Computed values

* SrLaZn2Si2 (space group P-3m1): HSE12s theoretical bandgap 0.0 eV